First-principles data

Within PBEsol on rescaled r²SCAN geometries, Si on one Ru site paired with Cl displaced from the center of a second, vacant Ru site in ruthenium (No. 194) (3.61 Å pair in a 96-site cell, parent sites 3.79 Å apart, 2 host atoms common to both first shells, Cl–Ru coordination number 3) (remark: the same calculation in r2SCAN missed its lab check on indium's pairs in Cu and Ag; may include binding to the vacancy beside Cl; the interaction reaches far, so further shells and periodic images may matter) is found to have an E$_{b}$ (positive if bound) of -0.077 eV.